Calculated properties

Formula; Space group; System; Theory; Result
NdAsO4; I41/a; holes; DFT-HSE06; "Seebeck coefficient at 600 K (doping 1e+18 per cm³) 844 μV/K; Seebeck coefficient at 600 K (doping 1e+19 per cm³) 646 μV/K; Seebeck coefficient at 600 K (doping 1e+20 per cm³) 448 μV/K; Seebeck coefficient at 600 K (doping 1e+21 per cm³) 253 μV/K"
C4H4Li2O6; Cc; -; r2SCAN+rVV10; isochoric specific heat at 298 K 1.13 J/(g K)